{"compound": "β-phase ZrF4(-111)", "system": "top Zr atom (originally bonded to 6 F) carrying 3 acac (the surface has 3 F fewer), cell area 1.80 nm²", "method": "r2SCAN+rVV10", "atoms-in-molecules (AIM) Bader charge of Zr [e]": 2.79, "total ligand charge from Bader analysis [e]": -1.76, "displacement of the Zr atom toward the vacuum [Å]": 1.27, "shortest bond length between the Zr atom and the surface [Å]": 2.21, "N_b(Zr–surface), remaining": 3}
{"compound": "β-phase ZrF4(100)", "system": "top Zr atom (originally bonded to 6 F) carrying 3 I (the surface has 3 F fewer), cell area 1.54 nm²", "method": "r2SCAN+rVV10", "atoms-in-molecules (AIM) Bader charge of Zr [e]": 2.53, "total ligand charge from Bader analysis [e]": -1.46, "displacement of the Zr atom toward the vacuum [Å]": 0.10, "shortest bond length between the Zr atom and the surface [Å]": 2.06, "N_b(Zr–surface), remaining": 4}